r2SCAN gives ordered CdS0.2Se0.6Te0.2 in I4mm a mean density of states in a window of roughly ±0.2 eV centred on E_F of 0.089 states/eV per atom.
EV93 gives GeHf2 in I4/mcm (+1.6% biaxial strain in the (110) plane) (remark: doubtful) a mean density of states in a window of roughly ±0.2 eV centred on E_F of 0.388 states/eV per atom.
MVS predicts that titanium(II) sulfide (TiS) in P-6m2 has a mean density of states in a window of roughly ±0.2 eV centred on E_F of 0.158 states/eV per atom and an average Fermi velocity of 2.496 10⁵ m/s.
vdW-DF3-opt1 gives NbOTa in P4mm a mean density of states in a window of roughly ±0.2 eV centred on E_F of 0.596 states/eV per atom.
LDA (VWN) predicts that Al5NiRu4 in C2/m (on the lattice of Ru4NiSi5) has a mean density of states in a window of roughly ±0.2 eV centred on E_F of 0.475 states/eV per atom.
LDA gives NbMo3CN3 in P3m1 (+1.6% biaxial strain in the (0001) plane) a mean density of states in a window of roughly ±0.2 eV centred on E_F of 0.361 states/eV per atom.
r2SCAN gives Pt3V in Pm-3m (at 3 GPa) a mean density of states in a window of roughly ±0.2 eV centred on E_F of 0.910 states/eV per atom, a spin polarization around the Fermi energy of 60.30 % and a largest atomic spin magnetic moment of 1.604 Bohr magnetons. In experiments on Pt3V (phase not stated) at ambient pressure, the ordered moment is 1 μB (for V, 1.7 K, atomically ordered).
optB88-vdW gives ε1-Cu3Ge in Pmmn (+2% uniaxial strain along [100], other dimensions held) a mean density of states in a window of roughly ±0.2 eV centred on E_F of 0.265 states/eV per atom.
PBEsol gives Ag2CuNiSn2 in Immm a mean density of states in a window of roughly ±0.2 eV centred on E_F of 0.447 states/eV per atom.
PBEsol predicts that La4N4NiPd in Cmmm (+1.2% biaxial strain in the (001) plane) has a mean density of states in a window of roughly ±0.2 eV centred on E_F of 0.219 states/eV per atom, a strain energy of 3.742 meV per atom and an average in-plane stress (tensile positive) of 2.960 GPa.
rVV10 gives CCoFe2Sc in P4/mmm a mean density of states in a window of roughly ±0.2 eV centred on E_F of 0.906 states/eV per atom and a spin polarization around the Fermi energy of -56.21 %.
r2SCAN+rVV10 predicts that SbBN2 in P21/m (remark: doubtful) has a mean density of states in a window of roughly ±0.2 eV centred on E_F of 0.079 states/eV per atom.